Calculated properties

At the DFT-PBEsol level, MgV2O6 (magnesium metavanadate) in C2/m ((001) in-plane biaxial strain of +1.6%, no out-of-plane cell relaxation) (remark: doubtful: this method may have relaxed the cell to another structure than the given one) shows a total energy per atom referenced to zero strain of 1.919 meV per atom and a mean biaxial stress (tension positive) of 1.566 GPa.
At the PET-MAD-S 1.6+D3(BJ) (machine-learned potential) level, PoO2 (polonium(IV) oxide) in Fm-3m (biaxial ε∥ = +3%, (001) plane) shows a total energy per atom referenced to zero strain of 27.11 meV per atom and a mean biaxial stress (tension positive) of 10.62 GPa.
According to PET-OMAD-S (machine-learned potential), CsNa2NbO4 in I-42m (biaxial ε∥ = -2%, (001) plane) has a total energy per atom referenced to zero strain of 3.716 meV per atom and a mean biaxial stress (tension positive) of -1.636 GPa.
At the SevenNet-0 (machine-learned potential) level, Au2CuSn in R3m (biaxial ε∥ = -1.5%, (10-10) plane) shows a total energy per atom referenced to zero strain of 0.721 meV per atom and a mean biaxial stress (tension positive) of -0.377 GPa.
At the DFT-r2SCAN level, Cd3Hg2Zn3S8 in P3m1 (-2% biaxial strain in the (0001) plane) shows a total energy per atom referenced to zero strain of 5.991 meV per atom and a mean biaxial stress (tension positive) of -2.101 GPa.
According to SevenNet-l3i5 (machine-learned potential), NbRh2Hg in I4/mmm (+1% biaxial strain in the (001) plane) (remark: doubtful: it relaxed to a cell whose proportions differ from the given one's by over 8%) has a total energy per atom referenced to zero strain of 0.297 meV per atom and a mean biaxial stress (tension positive) of 0.244 GPa.
At the SevenNet-l3i5 (machine-learned potential) level, OSc6 in P-31m (-3% [0001] uniaxial strain) shows a total energy per atom referenced to zero strain of 6.625 meV per atom and a uniaxial tensile stress (negative in compression) of -3.474 GPa.
According to DFT-PBEsol, AlGa3N2P2 in Cm (-0.75% [010] uniaxial strain) has a total energy per atom referenced to zero strain of 0.498 meV per atom and a uniaxial tensile stress (negative in compression) of -1.326 GPa.
At the DFT-PBEsol level, CdHfN2 in R-3m (biaxial ε∥ = -1.6%, (0001) plane) shows a total energy per atom referenced to zero strain of 8.932 meV per atom and a mean biaxial stress (tension positive) of -7.316 GPa.
According to Stillinger-Weber (force field), SSe2TeZn4 in I-42m (-2% [001] uniaxial strain) has a total energy per atom referenced to zero strain of 2.054 meV per atom and a uniaxial tensile stress (negative in compression) of -1.380 GPa.
At the DFT-r2SCAN level, CuInMgS4Zn in I-4 (applied [001]–[110] shear of +2.25%) shows a total energy per atom referenced to zero strain of 1.302 meV per atom and a shearing stress of 0.879 GPa.
According to BEEF-vdW, AlCu in Pm-3m (biaxial ε∥ = +0.8%, (001) plane) (remark: doubtful: the k-mesh, or the interpolation on it, may be too coarse) has a total energy per atom referenced to zero strain of -1.991 meV per atom and a mean biaxial stress (tension positive) of -2.726 GPa.